DD-RSH-CAM run on α-aluminum fluoride (R-3c), arsenic at the aluminum position (As_Al) finished: highest thermodynamically stable charge state = 2 e, lower limit of the stable charge states = -4 e
RPBE ΔSCF on r2SCAN+rVV10 geometries run on bare CoSi2(111), ending in a Si-Co-Si trilayer, O atom (bonded to H and C; donating an H bond to O) of intact adsorbed hexafluoroacetylacetone (enol), coverage 0.91 per nm² (remark: its lab check passed, but had no case like this) finished: O 1s BE (vs. E_F, one-point calibration to experiment) = 532.12 eV
PBE0-D3(BJ)//ωB97X-D3(BJ) run on the gas-phase dissociative electron attachment e⁻ + AlMe2(NH2) → AlMe2 + NH2⁻ (remark: not checked against measurements) finished: minimum energy thermochemically required for the reaction at 0 K = 3.94 eV
transition-state theory on ωB97M-V//r2SCAN+rVV10 run on β-Si3N4(0001) with 6.0 Si-H and 6.0 NH per nm², reaction Si-H* + HfCl4 → Si-Cl* + HfHCl3, 1.50 nm² cell, gas at 10 Pa (remark: not checked against measurements) finished: Arrhenius activation energy for desorption of the gaseous product at 250 °C = 0.72 eV, common logarithm of k_des in s⁻¹ for the volatile product at 250 °C = 10.6
BEEF-vdW on rescaled rev-vdW-DF2 geometries run on one chlorine atom incorporated in delta-phase Ni2Si at the silicon lattice site 3.5 Å below the (100) surface terminated by nickel, unit cell with b < a < c (remark: the same calculation in rev-vdW-DF2 missed its lab check on pure metals; the clean slab may be magnetic; metastable, as a structure with a displaced host atom lies lower) finished: substitutional formation energy E_f (μ_Cl from gaseous HCl minus 1/2 H2, μ_Si from bulk solid Si) = 4.22 eV
LAK on r2SCAN geometries run on InGaZnO4 in a low-density amorphous state at 5.53 g/cm³, O atom (bonded to 3 In and 1 Zn; to 3 In without the defect; 3.49 Å from the defect) at an O vacancy holding one H (charge -1; as H on metal; the missing O was bonded to 2 In and 1 Ga; nearest metals Ga at 2.0 Å, In at 2.6 Å, In at 2.9 Å, Ga at 2.9 Å and Zn at 3.3 Å) (remark: such values missed their lab check; a learned potential made the glass; metals trap two of the electrons, and in HSE06 such forms are almost never as stable as charge +1) finished: electric quadrupole coupling constant C_Q of the O-17 nucleus = 2.58 MHz
r2SCAN + transition-state theory run on V_O in a-In-Ga-Zn-O (In:Ga:Zn = 1:1:2), simulation cell of 162 atoms, sample ID 2 (remark: a learned potential made the glass; not checked against measurements) finished: log₁₀ D_eff (cm² s⁻¹) at 100 °C, accounting for trapping in charge state 0, with the Fermi level at the conduction-band minimum = -19.0, log₁₀ D_eff (cm² s⁻¹) at 200 °C, accounting for trapping in charge state 0, with the Fermi level at the conduction-band minimum = -15.2, log₁₀ D_eff (cm² s⁻¹) at 300 °C, accounting for trapping in charge state 0, with the Fermi level at the conduction-band minimum = -12.7, log₁₀ D_eff (cm² s⁻¹) at 400 °C, accounting for trapping in charge state 0, with the Fermi level at the conduction-band minimum = -11.1
optB88-vdW//rev-vdW-DF2 run on surface reaction Al(CH3)2(ads) + MoO2Br2(ads) → Al(CH3)2Br(ads) + MoO2Br(ads) on Mo(321) (remark: this method puts whole depositions too far uphill) finished: ΔE of reaction with adsorbates at infinite separation = 0.05 eV
RPBE run on regular Al-O bond near the interface of Al2O3 on As-terminated In0.5Ga0.5As(001), 1.0 Å into the amorphous Al2O3 from interface 1, the upper As-terminated (001) face of In0.5Ga0.5As against Al2O3, total charge 0, reaction: Al-O + HF → Al-F + H-O (remark: one path at one site in one model; the bonds that change differ from those named; not checked against measurements) finished: initial-state energy on the reaction path, measured from the bare neutral site and isolated HF = 0.27 eV, transition-state energy, E_TS, with the bare neutral site and HF in the gas phase as the energy zero = 1.46 eV, energy of the reaction-path end point relative to the neutral site and HF at infinite separation = 0.63 eV
HSE06 run on HZO (Pc), titanium at the hafnium position (Ti_Hf), polar orthorhombic phase, Hf and Zr in alternate (001) planes, charge +2, spin 1, about C1 symmetry, nucleus: Ti with 7 O at 1.90 to 2.21 Å, part of the defect, 2.21 Å from the atom with the most spin (remark: a lower, rearranged state exists) finished: spin density integrated over the atom's Voronoi cell = -0.060 electrons, N_s↑ − N_s↓ in the atom's PAW sphere = -0.003 electrons, p contribution to the site's PAW-sphere spin magnetisation = -0.005 electrons, d contribution to the site's PAW-sphere spin magnetisation = -0.057 electrons
r2SCAN+rVV10//rev-vdW-DF2 run on CH3N adsorbate on (021)-oriented C49 TiSi2 terminated by its Si plane (lattice constants a < c < b) (remark: the same calculation in rev-vdW-DF2 missed its lab check) finished: ΔE_form with CH4, NH3 and H2 gases as the energy reference = 0.15 eV
LAK on r2SCAN geometries run on amorphous ternary oxide containing indium and gallium in a mole ratio of 1 to 2, O atom (bonded to 3 Ga at 1.83 to 2.06 Å), defect-free quenched configuration #1 (remark: such values missed their lab check; a learned potential made the glass) finished: electric quadrupole coupling constant C_Q of the O-17 nucleus = 4.15 MHz
rev-vdW-DF2//r2SCAN+rVV10 run on OH-terminated amorphous Al2O3 (7.2 OH nm⁻²), reaction O-H* + MoOF4 → O-MoOF3* + HF at a full inhibitor layer of bis(dimethylamino)dimethylsilane (bound by SiMe2(NMe2)2 + H* → SiC4H12N* + C2H7N; 1.8 per nm²), 1.11 nm² periodic slab model (remark: not checked against measurements; a higher saddle may lie on the way; one patch of a glass that a learned potential made; the slab has a lower form) finished: apparent activation energy relative to the separated reactants = -0.73 eV, activation energy from the adsorbed state = 0.34 eV, ΔE_TS = E_TS(with inhibitor) − E_TS(without inhibitor), best site on each surface = 0.31 eV
r2SCAN+rVV10 run on freestanding anatase-phase (I41/amd) TiO2 nanosheet with (112) faces and 2 cation layers, before adsorption (remark: not checked against measurements; the film left that phase as it relaxed, and what it became depends on the search) finished: ECoN in cation layer 1 from the surface (mean of both sides) = 4.2
HSE06 run on α-quartz silica, carbon–magnesium complex (C_O–Mg_Si), charge -1, spin 1/2, about C1 symmetry, nucleus: O with 1 C at 1.40 Å and 1 Si at 1.60 Å, 1.4 Å from the atom with the most spin finished: oxygen-17 hyperfine interaction tensor eigenvalue closest to zero = 4.52 MHz, intermediate-magnitude principal value of the ¹⁷O hyperfine tensor = 5.44 MHz, largest-magnitude principal value of the ¹⁷O hyperfine tensor = -44.6 MHz, core-polarization contribution to the ¹⁷O isotropic hyperfine coupling constant = 12.6 MHz
r2SCAN + T-matrix and Boltzmann transport run on 3C-silicon carbide, manganese at the silicon position (Mn_Si), q = +1, S = 2/2, without phonon–carrier scattering, n_def = 1×10²⁰ cm⁻³ (remark: this method missed its lab check on dopants that give free carriers; leaves out scattering by the defect's spin or reorientation; may not be converged in the phonon mesh) finished: lattice thermal conductivity at 300 K with defect scattering from the mass difference only = 327 W m⁻¹ K⁻¹
RPBE run on Ru on Au(111) in pseudomorphic registry (remark: the same calculation in r2SCAN+rVV10 missed its lab check on wetting) finished: ΔE per atom for adding monolayer 1 from unstrained bulk metal (< 0 for wetting) = 1.77 eV, formation energy per atom of monolayer 2 relative to the unstrained bulk metal = -0.15 eV, formation energy per atom of monolayer 3 relative to the unstrained bulk metal = 0.26 eV, change in surface energy on adding the first monolayer, relative to the bulk metal = 3.71 J m-2, binding energy per atom of the first monolayer relative to free atoms (positive = bound) = 4.21 eV, energy per atom to bury the first monolayer beneath the top substrate layer = -0.63 eV
LAK on r2SCAN geometries run on amorphous ternary oxide containing indium and zinc in a mole ratio of 1 to 5, O atom (bonded to 1 In and 4 Zn; 2.95 Å from the defect) at interstitial H (charge -1; as a hydroxyl; nearest metals Zn at 2.3 Å, Zn at 2.3 Å, In at 2.5 Å, Zn at 2.6 Å and Zn at 2.6 Å) (remark: such values missed their lab check; a learned potential made the glass; it may ionize in a larger cell; metals trap two of the electrons, and in HSE06 such forms are almost never as stable as charge +1; includes a lasting rearrangement of the glass; the sign means little, as η is near 1) finished: electric quadrupole coupling constant C_Q of the O-17 nucleus = -1.46 MHz
HSE06-D3(BJ)//r2SCAN+rVV10 run on monolayer WS2, etch step Cl2(g) → Cl (held as an anion, near the surface but with no covalent bond to it) + Cl (on 1 S) (Cl2 breaking its Cl-Cl bond), in-plane supercell area: 1.39 nm2 (remark: not checked against measurements) finished: activation barrier relative to the adsorbed state = 1.65 eV, E_TS relative to the separated reactants = 1.33 eV, E_b,rev = 0.15 eV, effective activation energy E_a,eff (largest uphill climb from any state to a later one) = 1.65 eV
ωB97M-V//ωB97X-D3(BJ) run on gas-phase dissociative ionization e⁻ + Ir(MeCp)(C2H4)2 → Ir(C2H4)2 + MeCp⁺ + 2 e⁻ (remark: not checked against measurements; a ground state's spin is unsure) finished: minimum energy thermochemically required for the reaction at 0 K = 11.73 eV
rev-vdW-DF2 run on solid Ir(C15H23Si2)(cod) (C15H23Si2 has SMILES C[Si](C)(C)c1cc([Si](C)(C)C)[c-]2ccccc12), molecular crystal, space group P21/c, Z = 4 in the primitive cell, hypothetical structure based on the Co analogue finished: density = 1.676 g/cm3, length of the unique-axis lattice vector = 13.383 Å
PBEsol run on one adsorbed N atom on the bare (10-10) surface of AlN (remark: not checked against measurements) finished: adsorption energy relative to the free atom (negative = bound) = -3.108 eV
LAK on r2SCAN geometries run on amorphous In-Ga-Zn oxide (In:Ga:Zn = 1:3:2), Ga atom (bonded to 4 O; 3.17 Å from the defect) at an O vacancy holding one H (charge -1; as H on metal; the missing O was bonded to 2 In and 1 Ga; nearest metals Ga at 1.8 Å, In at 1.8 Å, In at 2.0 Å, Ga at 3.2 Å and Ga at 3.2 Å) (remark: such values missed their lab check; a learned potential made the glass; it may ionize in a larger cell; metals trap two of the electrons, and in HSE06 such forms are almost never as stable as charge +1) finished: quadrupole interaction constant C_Q of the ⁷¹Ga nucleus = 25.7 MHz
PBEsol run on H solutes at the asymmetric Σ75 52.2° (3 -4 0)/(2 -11 10) interface in fcc Cu, lowest arrangement found, 8.34 solute atoms per nm² (remark: not checked against measurements; a lower structure may exist) finished: ΔE_seg averaged per solute atom, reference most stable site in bulk Cu (negative = bound) = -0.21 eV